Simulation summary

Formula; Case; Method; Remark; Si 2p3/2 binding energy (referenced to the Fermi level, calibrated to one measured line) [eV]; Si 2p3/2 binding energy shift relative to the substrate peak [eV]
clean (010) face of orthorhombic NiSi (Pnma, shortest axis b); "surface Si atom (bonded to 4 Ni and Si, and to N of the adsorbate; 0.2 Å above the adsorbate-free surface's top heavy atom; one of 2 alike) beside intact adsorbed Zr(NEtMe)4, θ = 0.44 nm⁻²"; PBEsol ΔSCF on r2SCAN+rVV10 geometries; "its lab check passed, but had no case like this; the thin slab distorts; the surface is metastable, as it has a lower form; partly dissociated, with a bond stretched by over 18%"; 99.87; 0.11